Computed values

| crystal | symmetry | system | theory | remark | result |
|---|---|---|---|---|---|
| AlGaInSb3 | Amm2, orthorhombic | - | AM05 | - | density of states within about 0.4 eV of the Fermi energy 0.371 states/eV per atom |
| Pd6B | C2/c, monoclinic | - | DFT (r2SCAN) | - | density of states within about 0.4 eV of the Fermi energy 0.893 states/eV per atom |
| Co5Ta | Cmmm, orthorhombic | - | DFT (r2SCAN) | - | density of states within about 0.4 eV of the Fermi energy 0.724 states/eV per atom; spin polarisation of the electronic states near the Fermi level -55.55 %; largest local magnetic moment (spin contribution) 1.746 μ_B |
| Th7Te12 | P-6 | neutral C interstitial, 38-atom cell | DFT (r2SCAN) | - | density of states within about 0.4 eV of the Fermi energy 0.229 states/eV per atom |
| A15 AuV3 | Pm-3n, cubic | As_Au, 1 out of 8 | r2SCAN+SOC | - | density of states within about 0.4 eV of the Fermi energy 1.196 states/eV per atom |
| Mn3Ge | P63/mmc | Be substituting for Ge, 25% Be | DFT (r2SCAN) | - | density of states within about 0.4 eV of the Fermi energy 0.706 states/eV per atom; spin polarisation of the electronic states near the Fermi level -36.40 %; total spin moment per cell 40.84 μ_B; largest local magnetic moment (spin contribution) 3.554 μ_B |
| Zr | Fm-3m, cubic | neutral V_Zr, 27 atoms per supercell | hybrid DFT (HSE06) | - | density of states within about 0.4 eV of the Fermi energy 1.125 states/eV per atom |
| Co3Ir3Mo2 | P-6m2, hexagonal | - | hybrid DFT (HSE06) | - | density of states within about 0.4 eV of the Fermi energy 0.394 states/eV per atom; spin polarisation of the electronic states near the Fermi level -7.59 %; largest local magnetic moment (spin contribution) 2.019 μ_B |
| Ga2ZnHf | P4/mmm, tetragonal | neutral V_Hf, 32 atoms per supercell | TM | - | density of states within about 0.4 eV of the Fermi energy 0.299 states/eV per atom |
| ZnCo2Rh9 | P4/mmm, tetragonal | neutral O_i, 48 atoms per supercell | optPBE-vdW | - | density of states within about 0.4 eV of the Fermi energy 1.281 states/eV per atom; spin polarisation of the electronic states near the Fermi level -6.16 %; largest local magnetic moment (spin contribution) 1.817 μ_B |
| MnMo2Ti | F-43m, cubic | neutral Ti_Mn, 32 atoms per supercell | DFT (PBEsol) | - | density of states within about 0.4 eV of the Fermi energy 0.745 states/eV per atom |
| Nb3B2 | P4/mbm, tetragonal | Br_B, 1 out of 12 | TM | - | density of states within about 0.4 eV of the Fermi energy 0.326 states/eV per atom |
| Zr2V3Al | R-3m | neutral V vacancy, 24-atom cell | PBEsol+SOC | - | density of states within about 0.4 eV of the Fermi energy 1.341 states/eV per atom |
| Ti3Pd5 | Ibam | - | vdW-DF3-opt1 | - | density of states within about 0.4 eV of the Fermi energy 0.803 states/eV per atom |
| Sc4SbTe3 | Cmmm, orthorhombic | Sn_Sb, 1 out of 4 | DFT (PBEsol) | - | density of states within about 0.4 eV of the Fermi energy 0.623 states/eV per atom |
| beta-Cr2N | P-31m | - | vdW-DF-cx | - | density of states within about 0.4 eV of the Fermi energy 1.051 states/eV per atom |
| ZnCoO2 | Pc, monoclinic | F_O (next to 3 Co and 1 Zn), 1 out of 16 | DFT (r2SCAN) | doubtful: this method may have relaxed the cell to another structure than the given one | density of states within about 0.4 eV of the Fermi energy 0.102 states/eV per atom; spin polarisation of the electronic states near the Fermi level 12.66 %; total spin moment per cell 0.433 μ_B |
| PtCu3 | Pm-3m | Zr substituting for Pt, 1 in 8 | hybrid DFT (HSE06) | - | density of states within about 0.4 eV of the Fermi energy 0.263 states/eV per atom |
| AlZrHf2 | P4/mmm, tetragonal | Pb_Al, 1 out of 8 | vdW-DF-cx | - | density of states within about 0.4 eV of the Fermi energy 0.858 states/eV per atom |
| BaAs3 | C2/m, monoclinic | - | DFT (LDA) | - | density of states within about 0.4 eV of the Fermi energy 0.162 states/eV per atom |
| FeAl2 | Fd-3m | - | DFT (PBEsol) | - | density of states within about 0.4 eV of the Fermi energy 0.656 states/eV per atom |
| Cu3SbTe4 | I-42m | - | DFT (r2SCAN) | - | density of states within about 0.4 eV of the Fermi energy 0.355 states/eV per atom |
| Ti2WIn | P4/mmm | - | DFT (PBEsol) | - | density of states within about 0.4 eV of the Fermi energy 0.648 states/eV per atom |
| TiSe2S | P21/m | - | rev-vdW-DF2 | - | density of states within about 0.4 eV of the Fermi energy 0.193 states/eV per atom; excess enthalpy over a mechanical mixture of P21/m TiS3 and P21/m TiSe3 6.527 meV atom⁻¹ |